Within PBEsol, SrMgTe2 (space group P4/mmm) is found to have a ΔH_f of -1.15 eV/atom.
GaAl2PAs2 (space group Imm2) was studied in PBE, where its ΔH_f equals -0.47 eV/atom.
SiPb (space group I-4m2) was studied in SCAN, where its ΔH_f equals 0.60 eV/atom.
Within PBE+U, Na3Mn2TaO6 (space group Fddd) is found to have a ΔH_f of -2.41 eV/atom.